When InLu3Pt3Sn2 (Amm2, no. 38) is calculated with LAK, the mean density of states in a window of roughly ±0.4 eV centred on E_F is 0.377 states/eV per atom. We ran GGA-PBEsol on a neutral N-on-C antisite in Zr4CN3 (R-3m) (32-atom cell) and found that its mean density of states in a window of roughly ±0.4 eV centred on E_F is 0.289 states/eV per atom. We ran r²SCAN on As replacing S in 1T-LiS2Ti (P-3m1, no. 164) (25% As doping) and found that its mean density of states in a window of roughly ±0.4 eV centred on E_F is 0.416 states/eV per atom. We ran r²SCAN on B replacing C in CNNbTi (P3m1, no. 156) (25% B doping) and found that its mean density of states in a window of roughly ±0.4 eV centred on E_F is 0.630 states/eV per atom. We ran GGA-PBEsol on Ta5Sb4 (I4/m) and found that its mean density of states in a window of roughly ±0.4 eV centred on E_F is 0.387 states/eV per atom. When a neutral missing Ir atom in Al2IrMg (Fm-3m, no. 225) (32-atom host supercell) is calculated with GGA-PBE (remark: doubtful), the mean density of states in a window of roughly ±0.4 eV centred on E_F is 0.254 states/eV per atom. When a neutral missing S atom (next to 3 Re) in MoRe3S4Te4 (R3m, no. 160) (24-atom host supercell) is calculated with GGA-PBEsol, the mean density of states in a window of roughly ±0.4 eV centred on E_F is 0.413 states/eV per atom. When La replacing Ca in CaLi2 (I41/amd, no. 141) (sublattice concentration 1/8) is calculated with PBEsol+D3(BJ), the mean density of states in a window of roughly ±0.4 eV centred on E_F is 0.818 states/eV per atom. We ran GGA-PBEsol on Mo replacing Zr in N3Ti2Zr (P-3m1, no. 164) (sublattice concentration 1/4) and found that its mean density of states in a window of roughly ±0.4 eV centred on E_F is 0.402 states/eV per atom. We ran GGA-PBEsol on AsAu4P2Pb2Sb (Cm, no. 8) and found that its mean density of states in a window of roughly ±0.4 eV centred on E_F is 0.350 states/eV per atom. When AuGa2 (Fm-3m) is calculated with revPBE, the mean density of states in a window of roughly ±0.4 eV centred on E_F is 0.299 states/eV per atom. When a neutral missing N atom (next to 6 W) in MoN3W2 (P-6m2, no. 187) (24-atom host supercell) is calculated with r²SCAN, the mean density of states in a window of roughly ±0.4 eV centred on E_F is 0.481 states/eV per atom. We ran RPBE on a neutral Ga interstitial in CuPt-type AsGa2Sb (28-atom host supercell) (remark: doubtful) and found that its mean density of states in a window of roughly ±0.4 eV centred on E_F is 0.119 states/eV per atom. When V substituting for Nb in Nb (Im-3m) (1 in 32) is calculated with GGA-PBE (remark: doubtful), the mean density of states in a window of roughly ±0.4 eV centred on E_F is 1.403 states/eV per atom. When HfN3Zr2 (I4/mmm, no. 139) is calculated with r²SCAN, the mean density of states in a window of roughly ±0.4 eV centred on E_F is 0.283 states/eV per atom. We ran GGA-PBEsol on RuCo2NiSi8 (Pmmm) and found that its mean density of states in a window of roughly ±0.4 eV centred on E_F is 0.335 states/eV per atom. When I replacing S (site 2 of 2) in S2Ta (R-3m, no. 166) (sublattice concentration 1/16) is calculated with DFT-LDA, the mean density of states in a window of roughly ±0.4 eV centred on E_F is 0.488 states/eV per atom. We ran DFT-LDA on a 2D form of GeIn2Te4 and found that its mean density of states in a window of roughly ±0.4 eV centred on E_F is 0.308 states/eV per atom. We ran GGA-PBE on a neutral Al vacancy (4-fold site) in CaAl2CGe (P3m1) (30-atom cell) and found that its mean density of states in a window of roughly ±0.4 eV centred on E_F is 0.173 states/eV per atom. We ran GGA-PBEsol on a neutral missing Ta atom in Al5TaTi2 (P4/mmm, no. 123) (32-atom host supercell) and found that its mean density of states in a window of roughly ±0.4 eV centred on E_F is 0.595 states/eV per atom. We ran rev-vdW-DF2 on Nb4C3N (P-6m2) and found that its mean density of states in a window of roughly ±0.4 eV centred on E_F is 0.644 states/eV per atom. When PtPd2 (I4/mmm) is calculated with DFT-LDA (remark: doubtful), the mean density of states in a window of roughly ±0.4 eV centred on E_F is 1.597 states/eV per atom. We ran GGA-PBE on In replacing Si (next to 2 Si, 3 Ti and 4 Zr) in Si2TiZr (Pmc21, no. 26) (sublattice concentration 1/16) and found that its mean density of states in a window of roughly ±0.4 eV centred on E_F is 0.390 states/eV per atom. When Au replacing Co in Co2Nb (Fd-3m, no. 227) (sublattice concentration 1/16) is calculated with GGA-PBEsol, the mean density of states in a window of roughly ±0.4 eV centred on E_F is 1.493 states/eV per atom. When Ge replacing P (4-fold site) in beta-P2W (sublattice concentration 1/24) is calculated with r2SCAN+SOC, the mean density of states in a window of roughly ±0.4 eV centred on E_F is 0.191 states/eV per atom. When Sb substituting for Si in LaRu2Si2 (I4/mmm) (10% Sb) is calculated with DFT-LDA, the mean density of states in a window of roughly ±0.4 eV centred on E_F is 0.484 states/eV per atom. When Ga3P2Sb (P3m1) is calculated with PBE+D3, the mean density of states in a window of roughly ±0.4 eV centred on E_F is 0.052 states/eV per atom. We ran GGA-PBE on Hg substituting for Al (next to 3 Al and 3 Mg) in BaMg2Al2 (Cm) (1 in 12) and found that its mean density of states in a window of roughly ±0.4 eV centred on E_F is 0.578 states/eV per atom. We ran optB88-vdW on SSe3TaW (P3m1, no. 156) and found that its mean density of states in a window of roughly ±0.4 eV centred on E_F is 0.359 states/eV per atom. We ran GGA-PBE on In replacing Nb in NbSe2TaTe2 (P-6m2, no. 187) (11.1% In doping) and found that its mean density of states in a window of roughly ±0.4 eV centred on E_F is 0.627 states/eV per atom. We ran GGA-PBE on Sc replacing W (site 1 of 3) in C2SiW (P3m1, no. 156) (16.7% Sc doping) and found that its mean density of states in a window of roughly ±0.4 eV centred on E_F is 0.382 states/eV per atom. We ran GGA-PBE on CCr6Cu2N (Fm-3m, no. 225) (remark: doubtful: the average over energy may be far from the value at the Fermi level itself, and can even change the other way) and found that its mean density of states in a window of roughly ±0.4 eV centred on E_F is 1.288 states/eV per atom.